First-principles data

crystal	space group	theory	theoretical E$_{g}$ [eV]
ScTaO4	P21/c	HSE06	4.21
RuSr$_{2}$H$_{6}$	Fm$\bar{3}$m	DD-r2SCANH	4.67